As4NbTa (#8), ε = +3% along [001], all other strain components zero
functional: MACE-MPA-0 (machine-learned potential)
remark: without LO-TO splitting
highest-frequency Γ mode without LO–TO splitting: 245 cm⁻¹